Calculated properties

N occupying the oxygen site in amorphous 3:1:1 In-Ga-Zn oxide
functional: DFT-r2SCAN
remark: a learned potential made the glass; not checked against measurements, and a related check on crystals missed; the sites that gave a value needn't be typical
O vacancy filling energy standard deviation across sites (½N2 as the source, initial charge +2, final charge -1, Fermi energy at the CBM): 0.91 eV